With DFT (PBE), we obtain for ordered Sn0.5Si0.5O2 in Cmmm (biaxially strained by -1.5% in the (100) plane) a lowest q = 0 optical phonon frequency ν_opt (minus sign if imaginary) of 146.5 1/cm.
With DFT (PBEsol), we obtain for IrNiGeSi in P4mm a lowest q = 0 optical phonon frequency ν_opt (minus sign if imaginary) of 101.9 1/cm.
With DFT (PBEsol), we obtain for CdHgSTe in P3m1 (-1.5% biaxial strain in (0001), no Poisson relaxation) a lowest q = 0 optical phonon frequency ν_opt (minus sign if imaginary) of 16.88 1/cm.
Calculations on ordered AlAs0.625Sb0.375 in Cm with PET-OMat-S (machine-learned potential) yield a lowest q = 0 optical phonon frequency ν_opt (minus sign if imaginary) of 51.50 1/cm.
Calculations on K2Te in Fm-3m (+1.8% shear strain between [001] and [110]) with DFT (PBE) yield a lowest q = 0 optical phonon frequency ν_opt (minus sign if imaginary) of 96.98 1/cm, a mean high-frequency relative permittivity of 3.478 and a directionally averaged long-wavelength refractive index of 1.865.
With DFT-LDA, we obtain for MgZnSe2 in R3m a lowest q = 0 optical phonon frequency ν_opt (minus sign if imaginary) of 50.24 1/cm and a mean high-frequency relative permittivity of 6.058.
With MACE-MPA-0 (machine-learned potential), we obtain for Zr2GeSiTe8 in Pmmm a lowest q = 0 optical phonon frequency ν_opt (minus sign if imaginary) of -51.15 1/cm.
With SevenNet-0 (machine-learned potential), we obtain for LaLuAl2O6 in I-42m a lowest q = 0 optical phonon frequency ν_opt (minus sign if imaginary) of -138.3 1/cm.